| compound | case | functional | remark | log10 of the reaction probability per collision from the gas (300 °C, if the layer doesn't block it) |
|---|---|---|---|---|
| reaction AlH3(N(CH3)3)* → AlH3* + N(CH3)3* on Al/Ni-terminated NiAl(110) precovered with 6.4 Cl per nm² | lateral cell area: 0.94 nm² | harmonic transition-state theory on optB88-vdW//rev-vdW-DF2 | the same calculation in rev-vdW-DF2 missed its lab check on clean surfaces' barriers; the search may have missed a lower arrangement of the layer; only an estimate, as no saddle converged; may be too fast, as any rise to the separated fragments isn't counted | 0.0 |